We ran PET-MAD-S 1.6 (machine-learned potential) on Li2RaSnSe4 (I-42m, no. 121) and found that its formation energy is -1.3 eV per atom.
We ran TM on Sc3Zn2In (P4/mmm, no. 123) (remark: doubtful: it includes the strain energy of another functional's geometry) and found that its formation energy is -0.4 eV per atom.
When Sr2Ir (Fm-3m, no. 225) is calculated with PET-OMAD-S (machine-learned potential), the bulk modulus is 43 GPa.
When KLi3TiS4 (P-43m, no. 215) is calculated with DFT (LDA), the volume is 24 Å³ per atom.
We ran HSEsol on Ta2Nb4MoW5 (Cm, no. 8) and found that its calculated band gap is 0.0 eV.
When Ti3TaGe2 (P-3m1, no. 164) is calculated with PET-MAD-S 1.6 (machine-learned potential), the lowest optical phonon at the zone centre (negative if imaginary) is 129.1 cm⁻¹.
We ran vdW-DF3-opt1 on NaLi3HfS4 (P-43m) and found that its bulk modulus is 24 GPa.
We ran LAK on VMnGa (I4mm) (on the lattice of VMnAl) and found that its density of states within about 0.2 eV of the Fermi level is 0.888 states/eV per atom and its mean Fermi velocity is 2.633 10⁵ m/s.
When ordered Mg0.5Zn0.5S (Pna21, no. 33) (+1% biaxial strain in the (001) plane) is calculated with DFT-r2SCAN, the volume is 21 Å³ per atom.
We ran DFT-r2SCAN on Al3B2As5 (R3m, no. 160) (-1.2% biaxial strain in the (10-10) plane) and found that its calculated band gap is 0.7 eV.
When Hf2VS2Se4 (P3m1, no. 156) is calculated with vdW-DF-cx, the magnetic moment is 0.1 μB per atom.
We ran MS2 on ScPdP (F-43m, no. 216) and found that its formation energy is -1.0 eV per atom.